| Compound | Case | Method | Remark | Result |
|---|---|---|---|---|
| clean Ta(110) single-crystal surface | ordered monolayer of the thiol C8H18S (R-SH → RS* + ½ H2, R = octyl), 5.21 molecules per square nanometre, with 2 in the computational cell | BEEF-vdW on rev-vdW-DF2 geometries | not checked against measurements | reaction energy per molecule (from the uncoated surface and the gas, negative if favourable) -2.66 eV; work function of the uncoated surface 5.01 eV |
| clean Cu(111) single-crystal surface | ordered monolayer of the alkyne C10H18 (R-C≡CH → RCC* + ½ H2, R = octyl), 5.21 molecules per square nanometre, with 2 in the computational cell | optB88-vdW on rev-vdW-DF2 geometries | not checked against measurements | reaction energy per molecule (from the uncoated surface and the gas, negative if favourable) -1.49 eV |
| pristine (-111) facet of monoclinic-phase HfO2 | ordered monolayer of the thiol C4H10S (R-SH → RS* + H*, R = butyl, H* on a surface anion), 2.29 molecules per square nanometre, with 1 in the computational cell | BEEF-vdW on rev-vdW-DF2 geometries | not checked against measurements | reaction energy per molecule (from the uncoated surface and the gas, negative if favourable) -1.24 eV |
| bare Ru(0001) | ordered monolayer of the alkyne C8H6 (R-C≡CH → RCC* + ½ H2, R = phenyl), 4.54 molecules per nm², 2 per cell | rev-vdW-DF2 | not checked against measurements | reaction energy per molecule (from the uncoated surface and the gas, negative if favourable) -2.76 eV; reaction energy per area (from the uncoated surface and the gas, negative if favourable) -12.5 eV/nm²; work function of the uncoated surface 5.33 eV |
| clean Au(111) single-crystal surface | ordered monolayer of the phosphonic acid C4H11O3P (R-PO(OH)2 → RPO3H* + ½ H2, R = butyl), 4.58 molecules per square nanometre, with 1 in the computational cell | optB88-vdW on rev-vdW-DF2 geometries | not checked against measurements; without the herringbone reconstruction | reaction energy per molecule (from the uncoated surface and the gas, negative if favourable) -0.94 eV |
| hydroxylated α-Al2O3(0001), with 15.3 bridging OH per nm² | ordered monolayer of the aminosilane C8H21NSi (O-H* + R-SiMe2(NMe2) → O-SiMe2R* + HNMe2, R = butyl), 2.56 molecules per nm², 2 per cell | BEEF-vdW on rev-vdW-DF2 geometries | not checked against measurements | reaction energy per molecule (from the uncoated surface and the gas, negative if favourable) -0.32 eV |
| bare Mo(110) | ordered monolayer of the thiol C8H18S (R-SH → RS* + ½ H2, R = octyl), 4.77 molecules per nm², 1 per cell | BEEF-vdW on rev-vdW-DF2 geometries | not checked against measurements | reaction energy per molecule (from the uncoated surface and the gas, negative if favourable) -2.62 eV; work function of the uncoated surface 4.79 eV |
| clean W(110) single-crystal surface | ordered monolayer of the thiol C12H10S (R-SH → RS* + ½ H2, R = biphenyl-4-yl), 4.72 molecules per square nanometre, with 2 in the computational cell | BEEF-vdW on rev-vdW-DF2 geometries | not checked against measurements | reaction energy per molecule (from the uncoated surface and the gas, negative if favourable) -2.55 eV; work function of the uncoated surface 5.06 eV |
| Si(111), with one H on each top Si atom | ordered monolayer of the alkene C14H28 (Si-H* + R-CH=CH2 → Si-CH2CH2R*, R = dodecyl), 5.21 molecules per nm², 2 per cell | rev-vdW-DF2 | not checked against measurements | reaction energy per molecule (from the uncoated surface and the gas, negative if favourable) -1.70 eV; reaction energy per area (from the uncoated surface and the gas, negative if favourable) -8.9 eV/nm² |
| bare TiN(100) | ordered monolayer of the alkyne C14H26 (R-C≡CH → RCC* + ½ H2, R = dodecyl), 4.48 molecules per nm², 2 per cell | r²SCAN+rVV10 on rev-vdW-DF2 geometries | not checked against measurements | reaction energy per molecule (from the uncoated surface and the gas, negative if favourable) -1.45 eV; work function of the uncoated surface 2.78 eV |
| bare Co(0001) | ordered monolayer of the carboxylic acid C3H6O2 (R-COOH → RCOO* + ½ H2, R = ethyl), 5.44 molecules per nm², 2 per cell | rev-vdW-DF2 | not checked against measurements | reaction energy per molecule (from the uncoated surface and the gas, negative if favourable) -1.09 eV; reaction energy per area (from the uncoated surface and the gas, negative if favourable) -5.9 eV/nm²; work function of the uncoated surface 5.23 eV |
| H–Ge(100)-2×1 (two H per dimer, one on each Ge) | ordered monolayer of the alkene C13H26 (Ge-H* + R-CH=CH2 → Ge-CH2CH2R*, R = undecyl), 3.13 molecules per square nanometre, with 1 in the computational cell | r²SCAN+rVV10 on rev-vdW-DF2 geometries | not checked against measurements | reaction energy per molecule (from the uncoated surface and the gas, negative if favourable) -2.35 eV |
| bare rutile TiO2(110) | ordered monolayer of the phosphonic acid C8H19O3P (R-PO(OH)2 → RPO3H* + H*, R = octyl, H* on a surface anion), 3.49 molecules per square nanometre, with 2 in the computational cell | BEEF-vdW on rev-vdW-DF2 geometries | not checked against measurements; sensitive to the slab's thickness; protons moved, so the layer isn't quite the equation's product | reaction energy per molecule (from the uncoated surface and the gas, negative if favourable) -2.21 eV |
| clean Cu2O(111) | ordered monolayer of the thiol C6HF5S (R-SH → RS* + H*, R = pentafluorophenyl, H* on a surface anion), 2.15 molecules per square nanometre, with 2 in the computational cell | rev-vdW-DF2 | not checked against measurements; a non-stoichiometric surface may be more stable; includes a rearrangement of the surface | reaction energy per molecule (from the uncoated surface and the gas, negative if favourable) -2.26 eV; reaction energy per area (from the uncoated surface and the gas, negative if favourable) -4.9 eV/nm² |
| bare monoclinic ZrO2(-111) | ordered monolayer of the amine C8H19N (R-NH2 → RNH2*, R = octyl), 4.51 molecules per nm², 2 per cell | optB88-vdW on rev-vdW-DF2 geometries | not checked against measurements | reaction energy per molecule (from the uncoated surface and the gas, negative if favourable) -1.86 eV |
| hydroxylated α-quartz SiO2(0001) (9.7 geminal silanols/nm²) | ordered monolayer of the aminosilane C12H29NSi (O-H* + R-SiMe2(NMe2) → O-SiMe2R* + HNMe2, R = octyl), 2.44 molecules per square nanometre, with 2 in the computational cell | optB88-vdW on rev-vdW-DF2 geometries | not checked against measurements | reaction energy per molecule (from the uncoated surface and the gas, negative if favourable) -1.36 eV |